{"formula": "tetragonal NaLiLa7Co4Zn4B4", "sg": "I4mm, No. 107", "xc": "r2SCAN+rVV10", "shear modulus of elasticity [GPa]": 31, "E [GPa]": 76}
{"formula": "rhombohedral Bi2In7Se12", "sg": "R-3m, No. 166", "xc": "r2SCAN+rVV10", "shear modulus of elasticity [GPa]": 14, "E [GPa]": 36}
{"formula": "TiNi2Rh", "sg": "P4/mmm", "xc": "DFT-r2SCAN", "shear modulus of elasticity [GPa]": 113, "E [GPa]": 290}
{"formula": "tetragonal Ho5Os4Ge10", "sg": "P4/mbm, No. 127", "xc": "DFT-r2SCAN", "shear modulus of elasticity [GPa]": 52, "E [GPa]": 139}
{"formula": "monoclinic Co32Si15B", "sg": "Pm, No. 6", "xc": "DFT-r2SCAN", "shear modulus of elasticity [GPa]": 112, "E [GPa]": 288}
{"formula": "tetragonal Ho3PON4", "sg": "I4/mcm, No. 140", "xc": "DFT-r2SCAN", "shear modulus of elasticity [GPa]": 131, "E [GPa]": 321}
{"formula": "orthorhombic Y7ZnS5", "sg": "Cmcm, No. 63", "xc": "DFT-r2SCAN", "shear modulus of elasticity [GPa]": 44, "E [GPa]": 112}
{"formula": "hexagonal Ba2PtZnC6", "sg": "P-6m2, No. 187", "xc": "r2SCAN+rVV10", "shear modulus of elasticity [GPa]": 52, "E [GPa]": 135}
{"formula": "GdSc30NbTe16S32", "sg": "P1", "xc": "r2SCAN+rVV10", "shear modulus of elasticity [GPa]": 34, "E [GPa]": 84}
{"formula": "TlMo2O5", "sg": "C2/m", "xc": "DFT-r2SCAN", "shear modulus of elasticity [GPa]": 41, "E [GPa]": 103}
{"formula": "tetragonal ScWN", "sg": "P4/nmm, No. 129", "xc": "DFT-r2SCAN", "shear modulus of elasticity [GPa]": 133, "E [GPa]": 336}
{"formula": "trigonal ZnIn3S4", "sg": "P3m1, No. 156", "xc": "r2SCAN+rVV10", "shear modulus of elasticity [GPa]": 15, "E [GPa]": 39}
{"formula": "orthorhombic SrSi4O9", "sg": "Ima2, No. 46", "xc": "DFT-r2SCAN", "shear modulus of elasticity [GPa]": 36, "E [GPa]": 92}
{"formula": "rhombohedral NaBa3Cu3P3", "sg": "R3m, No. 160", "xc": "r2SCAN+rVV10", "shear modulus of elasticity [GPa]": 17, "E [GPa]": 43}
{"formula": "trigonal MgPdTeO6", "sg": "P312, No. 149", "xc": "DFT-r2SCAN", "shear modulus of elasticity [GPa]": 72, "E [GPa]": 184}
{"formula": "cubic K3Ge13Si4", "sg": "Fd-3m, No. 227", "xc": "DFT-r2SCAN", "shear modulus of elasticity [GPa]": 31, "E [GPa]": 77}
{"formula": "tetragonal Ru2ZrGa", "sg": "P4/mmm, No. 123", "xc": "DFT-r2SCAN", "shear modulus of elasticity [GPa]": 87, "E [GPa]": 228}
{"formula": "trigonal Ti4NbSe8", "sg": "P-3m1, No. 164", "xc": "DFT-r2SCAN", "shear modulus of elasticity [GPa]": 42, "E [GPa]": 101}
{"formula": "orthorhombic Mg2VO3", "sg": "Immm, No. 71", "xc": "DFT-r2SCAN", "shear modulus of elasticity [GPa]": 126, "E [GPa]": 305}
{"formula": "cubic Rh2ZnIn", "sg": "Fm-3m, No. 225", "xc": "r2SCAN+rVV10", "shear modulus of elasticity [GPa]": 80, "E [GPa]": 209}
{"formula": "orthorhombic La2ScZrN4", "sg": "Imma, No. 74", "xc": "DFT-r2SCAN", "shear modulus of elasticity [GPa]": 105, "E [GPa]": 262}
{"formula": "FeSi-type CoSi", "xc": "DFT-r2SCAN", "shear modulus of elasticity [GPa]": 132, "E [GPa]": 337}
{"formula": "tetragonal Mg32CrV7O40", "sg": "P4/m, No. 83", "xc": "r2SCAN+U", "shear modulus of elasticity [GPa]": 107, "E [GPa]": 264}
{"formula": "monoclinic Bi2CdZnO4Cl2", "sg": "Pm, No. 6", "xc": "r2SCAN+D4", "shear modulus of elasticity [GPa]": 21, "E [GPa]": 54}
{"formula": "orthorhombic NaLiTa4Te3", "sg": "Cmcm, No. 63", "xc": "DFT-r2SCAN", "shear modulus of elasticity [GPa]": 18, "E [GPa]": 48}
{"formula": "orthorhombic In2WO4", "sg": "P212121, No. 19", "xc": "r2SCAN+rVV10", "shear modulus of elasticity [GPa]": 8, "E [GPa]": 20}
{"formula": "rhombohedral MgHfSe3", "sg": "R-3, No. 148", "xc": "r2SCAN+rVV10", "shear modulus of elasticity [GPa]": 32, "E [GPa]": 83}
{"formula": "orthorhombic La3GeTe2", "sg": "Fddd, No. 70", "xc": "r2SCAN+rVV10", "shear modulus of elasticity [GPa]": 33, "E [GPa]": 85}
{"formula": "monoclinic BiAsO4", "sg": "P21/m, No. 11", "xc": "r2SCAN+rVV10", "shear modulus of elasticity [GPa]": 31, "E [GPa]": 79}
{"formula": "TlNd4Te3", "sg": "I4/mmm", "xc": "r2SCAN+rVV10", "shear modulus of elasticity [GPa]": 33, "E [GPa]": 83}
{"formula": "tetragonal Ni2CuAl", "sg": "P4/mmm, No. 123", "xc": "DFT-r2SCAN", "shear modulus of elasticity [GPa]": 91, "E [GPa]": 235}
{"formula": "NaTaS2", "sg": "P63/mmc", "xc": "DFT-r2SCAN", "shear modulus of elasticity [GPa]": 58, "E [GPa]": 143}